DFT results

Calculations on amorphous Si0.2Hf0.8O2 on top of monolayer WSe2 with dielectric-dependent PBE0 (remark: a learned potential made the glass; this method failed its lab check) yield a calculated Eg of the dielectric of 6.599 eV.
Calculations on amorphous Sc2Ti2O7 on top of GaN with dielectric-dependent PBE0 (remark: a learned potential made the glass) yield a calculated Eg of the dielectric of 5.085 eV.
Calculations on amorphous MgO on 4H-SiC with dielectric-dependent PBE0 (remark: a learned potential made the glass) yield a calculated Eg of the dielectric of 5.660 eV.
With dielectric-dependent PBE0, we obtain for amorphous Zn0.1Ca0.9O on top of Si (remark: a learned potential made the glass; this method failed its lab check) a calculated Eg of the dielectric of 4.797 eV.
With dielectric-dependent PBE0, we obtain for amorphous Si0.7Zr0.3O2 on Ge (remark: a learned potential made the glass; this method failed its lab check) a calculated Eg of the dielectric of 8.191 eV.
With dielectric-dependent PBE0, we obtain for amorphous Hf0.9B0.1O1.95 on monolayer MoS2 (remark: a learned potential made the glass; this method failed its lab check) a calculated Eg of the dielectric of 6.269 eV.
With dielectric-dependent PBE0, we obtain for amorphous Al0.6Ge0.4O1.7 on GaN (remark: a learned potential made the glass) a calculated Eg of the dielectric of 6.772 eV.
With dielectric-dependent PBE0, we obtain for amorphous Sc0.9Ta0.1O1.6 on top of GaN (remark: a learned potential made the glass) a calculated Eg of the dielectric of 5.751 eV.
Calculations on amorphous Lu2O3 on top of In2AsP with dielectric-dependent PBE0 (remark: a learned potential made the glass; this method failed its lab check) yield a calculated Eg of the dielectric of 5.494 eV.
With dielectric-dependent PBE0, we obtain for amorphous Hf0.5Sc0.5O1.5N0.17 on top of 4H-SiC (remark: a learned potential made the glass) a calculated Eg of the dielectric of 5.056 eV.
With dielectric-dependent PBE0, we obtain for amorphous Be0.6Zr0.4O1.4 on top of 4H-SiC (remark: a learned potential made the glass) a calculated Eg of the dielectric of 6.448 eV.
With dielectric-dependent PBE0, we obtain for amorphous Al0.7Si0.3O1.65 on top of Ge (remark: a learned potential made the glass; this method failed its lab check) a calculated Eg of the dielectric of 7.865 eV.
With dielectric-dependent PBE0, we obtain for amorphous Ta0.7Ga0.3O2.2 on top of Si (remark: a learned potential made the glass; this method failed its lab check) a calculated Eg of the dielectric of 6.053 eV.
Calculations on amorphous Si0.9Ti0.1O1.71N0.19 on top of GaN with dielectric-dependent PBE0 (remark: a learned potential made the glass) yield a calculated Eg of the dielectric of 7.403 eV.
With dielectric-dependent PBE0, we obtain for amorphous Sc0.9Si0.1O1.55 on Si3Ge (remark: a learned potential made the glass; this method failed its lab check) a calculated Eg of the dielectric of 6.165 eV.
With dielectric-dependent PBE0, we obtain for amorphous Al0.7P0.3O1.8 on top of InAs (remark: a learned potential made the glass; this method failed its lab check) a calculated Eg of the dielectric of 8.593 eV.
Calculations on amorphous Hf2Nb2O9 on top of Si3Ge with dielectric-dependent PBE0 (remark: a learned potential made the glass; this method failed its lab check) yield a calculated Eg of the dielectric of 5.485 eV.
Calculations on amorphous Ba0.6Al0.4O1.2 on GaN with dielectric-dependent PBE0 (remark: a learned potential made the glass) yield a calculated Eg of the dielectric of 5.360 eV.
Calculations on amorphous Si0.8Al0.2O1.9 on top of GaN with dielectric-dependent PBE0 (remark: a learned potential made the glass) yield a calculated Eg of the dielectric of 8.977 eV.
With dielectric-dependent PBE0, we obtain for amorphous Al0.6Ta0.4O1.9 on top of Si (remark: a learned potential made the glass; this method failed its lab check) a calculated Eg of the dielectric of 6.488 eV.
Calculations on amorphous Ba0.9Ga0.1O1.05 on top of 4H-SiC with dielectric-dependent PBE0 (remark: a learned potential made the glass) yield a calculated Eg of the dielectric of 3.939 eV.
Calculations on amorphous AlN0.6O0.6 on top of GaAs with dielectric-dependent PBE0 (remark: a learned potential made the glass; this method failed its lab check) yield a calculated Eg of the dielectric of 4.698 eV.
With dielectric-dependent PBE0, we obtain for amorphous Si0.8Sr0.2O1.31N0.33 on top of GaN (remark: a learned potential made the glass) a calculated Eg of the dielectric of 6.974 eV.
With dielectric-dependent PBE0, we obtain for amorphous Sc0.6Zr0.4O1.7 on top of monolayer WSe2 (remark: a learned potential made the glass; this method failed its lab check) a calculated Eg of the dielectric of 5.636 eV.